Computed values

Formula; Space group; System; Method; Remark; Result
Li2NiGeO4; C2/m; -; DFT-HSE06; -; "maximum magnetic moment on an individual atom 1.69 μB; Js 0.00 T; energy of the lowest non-ferromagnetic order relative to the ferromagnetic state -4 meV per magnetic atom"
InSb2Se4I; C2/m; -; DFT-r2SCAN; -; V/N 29.2 Å^3/atom
ScHf2TaO8; #71; -; PBE0; without LO-TO splitting; highest-frequency Γ mode without LO–TO splitting 836 cm^-1
Y2AlTeSeBr3Cl2; #5; -; Meep, on r2SCAN with the gap of HSE06; -; "extinction ratio of the wire grid at 193 nm 48.0 dB; wire-grid polarizer transmittance at 193 nm 27 %"
HfTi5N6; #12; -; DFT-r2SCAN; -; "reflectance difference between polarizations at 633 nm 3 points; a* − b* -57"
Al6WO12; #148; -; DFT-r2SCAN; -; V/N 9.0 Å^3/atom
Rb2HgZn2GeTe6; #15; -; r2SCAN+rVV10; -; "calculated density 5.30 g cm⁻³; E_hull (compound itself excluded from the hull) 20 meV/atom; E_coh per atom 2.66 eV per atom"
L12 FeNi3; #221; -; DFT-r2SCAN; -; "shear modulus 105 GPa; modulus of elasticity 270 GPa"
InGa2S3; Pnnm; (110) surface; r2SCAN+rVV10; -; VBM depth below vacuum 5.03 eV
(10-17)-oriented Hf4InGaC2 surface; #160; -; DFT-r2SCAN; -; E_surf 1.68 J/m^2
zinc blende ZnS; #216; wavelength: 193; DFT-HSE06; -; "193 nm refractive index calculated with the HSE06 hybrid functional 2.88; birefringence at 193 nm from the HSE06 band structure 0.000"
NdCr(BO3)2; #148; -; DFT-r2SCAN; -; "shear modulus 64 GPa; modulus of elasticity 170 GPa"